First-principles data

monoclinic HfO2, S_O center, on the O site with 3 Hf neighbours at a mean 2.08 Å, net spin 1 μB at charge +5 and 0 μB at charge +4
functional: HSE06
remark: it has rearranged away from the named sites; one charge is never the lowest (negative U); the same atoms are lower as another defect; an unsure charge correction; the host also self-traps holes; such energies were too low in their lab check
Franck-Condon photoionization energy for hole release from charge +5: 1.68 eV

β-N4Si3 in P63/m, Ti_i center, net spin 1 μB at charge -1 and 0 μB at charge -2
functional: HISS
remark: one charge is never the lowest (negative U); a lower electronic state was found; such values missed their lab check
Franck-Condon photoionization energy for electron release from charge -2: 2.38 eV
vertical emission energy for radiative capture of a hole by the defect in charge state -2: 4.24 eV